fluor-topaz (Al₂SiO₄F₂), at a temperature of 300 K by DFT (r2SCAN) -> lattice thermal conductivity along the a axis 26 W/m-K, LTC along the b-axis 23 W/m-K, κ_L along c 25 W/m-K [experimental value: thermal conductivity = 23.4 W/(m K) (topaz, 273 K, mineral), thermal conductivity = 17.7 W/(m K) (topaz, along c)]